When Ge<sub>2</sub>ICl<sub>3</sub> [Pm, No. 6] (gap: HSE06, wavelength: 589, thickness: 500) is calculated with r2SCAN with independent particles and HSE06's gap, where absorption reaches 1 per μm (remark: by direct transitions alone, 0.08 eV above the indirect gap), the optical absorption edge taken at α = 1 μm⁻¹ is 1.76 eV.